Simulation summary

Formula & Space group & Theory & Theoretical band gap [eV] \\
\hline
Y$_{2}$CaO$_{4}$ & #62 & HSE06 & 5.38 \\